Calculated properties

[a mean-field microkinetic model on r2SCAN+rVV10//rev-vdW-DF2 (worse than guessing on published processes)] thermal ALD of NiSi on Ni/Si-terminated NiSi(010) (axes b < a < c) from Ni(EtCp)2, then SiH4, then H2, doses: 10 Pa for 2 s then 100 Pa for 10 s then 100 Pa for 10 s, with 5 s purges (remark: this model missed its lab check; growth from the precursor alone may be false; the model has no sink for the precursor's carbon, so any that stays limits growth; no growth of NiSi, with solid SiC favoured; that may be false, as this functional puts deposition too far uphill): net Ni growth per cycle (200 °C) = 0.00 atoms/nm², net Si growth per cycle (200 °C) = 0.00 atoms/nm², net Ni growth per cycle (300 °C) = 0.00 atoms/nm², net Si growth per cycle (300 °C) = 0.00 atoms/nm², net Ni growth per cycle (400 °C) = 0.00 atoms/nm², net Si growth per cycle (400 °C) = 0.0078 atoms/nm²
[a mean-field microkinetic model on optB88-vdW//rev-vdW-DF2 (worse than guessing on published processes)] Ni(111) surface under thermal ALD of Ni with Ni(CO)4, NH3 and H2 supplied in turn, doses: 10 Pa for 2 s then 100 Pa for 10 s then 100 Pa for 10 s, with 5 s purges (remark: this model missed its lab check; the model has no sink for the precursor's carbon, so any that stays limits growth; unlimited, CVD-like growth from an endless supply of gas): net Ni growth per cycle (100 °C) = 10 atoms/nm², net Ni growth per cycle (300 °C) = 160000 atoms/nm², net Ni growth per cycle (400 °C) = 160000 atoms/nm²